DFT results

When Zn2GeSiSb4 (I-4, #82) is calculated with r2SCAN (remark: without LO-TO splitting), the ω_max(Γ) is 332 cm^-1.
When MgNi3Ag2 (P-3m1) is calculated with PBEsol, the frequency of the lowest Γ-point optical mode (negative values denote imaginary frequencies) is 97.15 cm^-1.